Computed values

DFT-r2SCAN gives interstitial H next to interstitial H in zinc-blende GaSb (F-43m) (charge 0, C1 but nearly Cs symmetry) a length of the defect's H-H bond from a single-k-point calculation in a supercell of 64 sites of 0.753 Å and a total magnetic moment (spin contribution) of 0 Bohr magnetons.